Calculated properties

Within r2SCAN+rVV10, the 151Eu Mössbauer spectrum of C14H28Eu2N4O24 in P-1 is found to have an isomer shift (IS) at the Eu site relative to EuF₃ of 1.5 mm/s. Within DFT (r2SCAN), Eu-151 Moessbauer spectrometry of EuCdSn in P6₃mc, no. 186 is found to have an isomer shift (IS) at the Eu site relative to EuF₃ of -10.6 mm/s, a quadrupolar coupling constant at the Eu nucleus of 0.02 mm/s, an EFG Vzz (Eu) of 0.013 ×10²¹ V/m² and an asymmetry parameter η of the Eu EFG tensor of 0.00. Within DFT (r2SCAN), Eu-151 Moessbauer spectrometry of LaEu₂Pt₃Pb₃ in Amm2, no. 38 is found to have an isomer shift (IS) at the Eu site relative to EuF₃ of -7.8 mm/s, a quadrupolar coupling constant at the Eu nucleus of 4.06 mm/s, an EFG Vzz (Eu) of 3.23 ×10²¹ V/m² and an asymmetry parameter η of the Eu EFG tensor of 0.57. Within DFT (r2SCAN), Eu-151 Moessbauer spectrometry of EuZr₄(PO₄)₆ in R3̄, no. 148 is found to have an isomer shift (IS) at the Eu site relative to EuF₃ of -15.5 mm/s, a quadrupolar coupling constant at the Eu nucleus of -31.77 mm/s, an EFG Vzz (Eu) of -25.3 ×10²¹ V/m² and an asymmetry parameter η of the Eu EFG tensor of 0.00.